Calculations on Ga$_{2}$AlLaO$_{6}$ (R3) with LDA (VWN) yield a reciprocal of the direction-averaged inverse hole effective mass of 1.938 m_0. Calculations on GeSi$_{5}$ (P3m1) with revTPSS yield a volume of 21 Å3/atom. With r2SCAN, we obtain for AlGa$_{3}$In$_{2}$P$_{6}$ (Cm) (at 3 GPa) a volume of 20 Å3/atom. Calculations on PbAgAs (P4$_{2}$/mmc) with SevenNet-l3i5 (machine-learned potential) (remark: without LO-TO splitting) yield a highest phonon wavenumber at q = 0 (without LO–TO splitting) of 238 1/cm. Calculations on AuTe2I (Pmma) (+3% biaxial strain in the (010) plane) with PBE+D3 yield an energy relative to the unstrained structure of 9.316 meV per atom and a mean in-plane stress (negative in compression) of 1.552 GPa. With MACE-MPA-0 (machine-learned potential), we obtain for ordered TaAs$_{0.5}$P$_{0.5}$ (P-6m2) a G$_{VRH}$ of 111.8 GPa, a Hill-averaged Young's modulus of 281.0 GPa, an elastic constant C$_{11}$ of 296.0 GPa, an elastic constant C$_{12}$ of 126.3 GPa, an elastic constant C$_{13}$ of 130.5 GPa and an elastic constant C$_{33}$ of 376.3 GPa. Measurements on LiF (NaCl structure, Fm-3m) find a band gap of 13.6 eV. Calculations on wurtzite LiF with GW (G₀W₀@PBEsol) yield a computed band gap of 12.0 eV. Calculations on InFe3O6 (R3) (-1% biaxial strain in the (0001) plane) with SevenNet-l3i5 (machine-learned potential) yield an energy relative to the unstrained structure of 2.175 meV per atom and a mean in-plane stress (negative in compression) of -3.128 GPa. With PBEsol, we obtain for a freestanding sheet of HfSe$_{2}$ (both in-plane lattice constants changed by -1%) a computed minimum direct band gap of 1.034 eV. Calculations on a freestanding sheet of CuS with PBEsol yield a mean nearest-neighbour distance of 2.278 Å, a separation of the outermost nuclei along the surface normal of 2.525 Å, an a of 3.792 Å and a ⟨d$_{NN}$⟩ (Cu site, 4-fold coordination) of 2.278 Å. Calculations on BaPbZr2O6 (P4/mmm) (+1.5% uniaxial strain along [110]) with PBEsol yield a volume of 15 Å3/atom. Calculations on CoMoSi (F-43m) with MS2 yield a N(E) within ~0.2 eV of E$_{F}$ of 1.020 states/eV per atom, a Fermi velocity averaged over the Fermi surface of 2.105 10⁵ m/s and a largest single-site spin moment (m$_{max}$) of 0.411 Bohr magnetons. With rev-vdW-DF2, we obtain for TaCrAs$_{2}$Cl$_{2}$ (P-6m2) a volume of 19 Å3/atom. Calculations on ZrCdY$_{2}$O$_{6}$ (P2$_{1}$/c) with PBE yield an E$_{form}$ of -2.9 eV per atom. With r2SCAN+D3(BJ), we obtain for SnSSe (P3m1) (P3m1 ordering, 20% unlike pairs) a volume of 25 Å3/atom. With MACE-MPA-0 (machine-learned potential), we obtain for Ga$_{2}$InP$_{3}$ (C222$_{1}$) an E$_{form}$ of -0.3 eV per atom. With PBEsol, we obtain for Te$_{11}$Se (C2) (biaxially strained by +2% in the (001) plane) a longest Te–neighbour distance in the first coordination sphere of 2.939 Å and a perpendicular strain ε$_{⊥}$ along the (001) normal of -2.357 %. Calculations on TaSbO$_{5}$ (Amm2) (ε_[010] = -2.4%, uniaxial) with PBEsol yield a volume of 14 Å3/atom. Calculations on Al$_{5}$W (P6$_{3}$22) with WC yield a N(E) within ~0.4 eV of E$_{F}$ of 0.173 states/eV per atom. With PBE, we obtain for AlSbO$_{4}$ (I-4) (at 1.5 GPa) a density ρ of 3.215 g/cm3, a mean nearest-neighbour distance of 1.784 Å and a minimum Al–neighbor distance d$_{min}$ of 1.763 Å. With PBEsol, we obtain for Ga$_{4}$AlP$_{3}$As$_{2}$ (R3m) (remark: doubtful) an average electron effective mass of 0.16 m_0. With GW (G₀W₀@PBE), we obtain for Si2N2O (Cmc21) (+2% uniaxial strain along [001]) a computed band gap of 6.9 eV. Calculations on AlHf$_{2}$C$_{3}$ (P-3m1) with SevenNet-l3i5 (machine-learned potential) yield a bulk modulus K of 192 GPa. With PET-OMAD-S (machine-learned potential), we obtain for Ga3V3N8 (P-6) (+1% biaxial strain in the (0001) plane) an energy relative to the unstrained structure of 1.959 meV per atom and a mean in-plane stress (negative in compression) of 2.432 GPa. With RPBE, we obtain for CoCu2 (Fm-3m) an E$_{form}$ of 0.8 eV per atom. Calculations on ScCu2GaO4 (P-3m1) (+3% biaxial strain in the (0001) plane, other dimensions held) with PBE yield a softest optical mode frequency at q = 0 (negative if unstable) of 55.36 1/cm. Experimentally, GeO2 (amorphous) has an optical gap of 5.6 eV (absorption edge, fused glass). Calculations on β-quartz GeO$_{2}$ (P6$_{2}$22) with PBE yield a computed band gap of 3.3 eV. As measured, SiC (cubic, F-43m) has a smallest direct gap of 6.0 eV (300 K). Calculations on 15R-SiC with AM05 yield a computed minimum direct band gap of 3.142 eV. With SevenNet-0 (machine-learned potential), we obtain for MoCr$_{2}$VN$_{4}$ (Pmm2) a bulk modulus K of 346 GPa. With PET-OMat-S (machine-learned potential), we obtain for Al$_{2}$CuNi (P2/m) (biaxially strained by +0.5% in the (001) plane) an energy relative to the unstrained structure of 0.517 meV per atom and a mean in-plane stress (negative in compression) of 1.254 GPa. With PBEsol, we obtain for MoCr$_{2}$O$_{9}$ (Cmmm) an E$_{form}$ of -1.5 eV per atom. Calculations on Zn$_{2}$MgO$_{3}$ (R3) with SevenNet-0 (machine-learned potential) yield a volume of 12 Å3/atom.